Computed values

According to HSE06 on r2SCAN+rVV10 geometries, Ba/Nb-codoped ZrO2 in the antipolar Pbca phase, 6.25 cation% Ba and 12.5 cation% Nb (fully relaxed Zr26Nb4Ba2O64 supercell, one special quasi-random structure) (remark: not checked against measurements) has a ΔE vs. Pca2_1 of -10.1 meV per formula unit.